Simulation summary

r2SCAN gives CaCd4Se4Te (Cm, no. 8) an avg. distance from Ca to its 6 NNs of 2.983 Å and an avg. distance from Cd to its 6 NNs of 2.902 Å. PBEsol gives BaSr3CaTe5 (Cm) an avg. distance from Ca to its 6 NNs of 3.220 Å and an avg. distance from Sr to its 6 NNs of 3.309 Å. r2SCAN gives the calcium zinc phosphide Ca3Zn2P4 (C2/m, no. 12) an avg. distance from Ca to its 6 NNs of 2.975 Å.